Computed values

Mg2SrAs2 (P-3m1), selenium-for-arsenic substitution (Se_As) by HSE06 (remark: further charges may be stable) -> transition level above valence band (+1/0) 1.92 eV, transition level below conduction band (+1/0) 0.03 eV